transition-state theory on r2SCAN+rVV10 (no better than guessing on published processes) run on bare Cu(111) against SiOCH (modelled by methylated amorphous SiO₂ with 2.8 Si-CH₃ and 1.4 OH per nm²), initial uptake of dicarbonyl(cyclopentadienyl)cobalt with no inhibitor, at 10 Pa precursor (remark: this method missed its lab check on sticking probabilities; first steps on ideal surfaces, not a film's selectivity; one patch of a glass that a learned potential made; the limits are for a further step that takes 1 s or no time; the slab may have a lower form; this approach missed its lab check on selectivity; uptake on Cu(111) may be too high) finished: lower limit of log10 of the uptake rate on Cu(111) over that on SiOCH (350 °C) = 11.0, upper limit of log10 of the uptake rate on Cu(111) over that on SiOCH (350 °C) = 13.9